Computed values

| Formula | Symmetry | Theory | Remark | Highest optical phonon frequency at Γ [cm-1] |
|---|---|---|---|---|
| ordered Hf0.5Zr0.5B | #123 | PBE | without LO-TO splitting | 542 |